Calculated properties

| Crystal | Symmetry | System | Functional | Defect formation energy [eV] |
|---|---|---|---|---|
| Sn2Se3 | Cc | neutral Sn vacancy (4-fold site), 30-atom cell, Se-rich | PBEsol | 0.6 |
| Ca3GaN | Pm-3m, #221 | neutral point defect Va_N, 35 atoms per supercell, pure elements as reference | PBEsol | 1.7 |